Calculated properties

## Ba2SbF (R-3m)
r2SCAN+rVV10 results
density ρ: 5.39 g cm⁻³
energy above the convex hull of competing phases: 264 meV/atom
cohesion energy: 4.18 eV/atom

## Ta16Au3C8Sb3 (Imm2)
r²SCAN results
density ρ: 14.42 g cm⁻³
energy above the convex hull of competing phases: 41 meV/atom
cohesion energy: 7.40 eV/atom
total density of states (TDOS) at EF: 0.36 per eV per atom